{"formula": "amorphous indium gallium oxide (In:Ga = 1:5 in atomic ratio) with interstitial chlorine", "case": "site where it sits as a chloride ion in charge state -1, Cl bonded to In at 2.52 Å and Ga at 2.66 Å, EF at the CBM, relative to ½Cl2", "xc": "HISS", "remark": "a learned potential made the glass; not checked against measurements; one site in one model; includes a lasting rearrangement of the glass", "charged-state formation energy (q = -1) [eV]": -1.83}
{"formula": "CH3CH2CH2CH on the Al/Ru-terminated (110) surface of RuAl", "xc": "optB88-vdW//rev-vdW-DF2", "remark": "the same calculation in rev-vdW-DF2 missed its lab check; some starts fell apart, so it may be short-lived", "formation energy ΔEf with respect to gaseous CH4 and H2 [eV]": 2.27}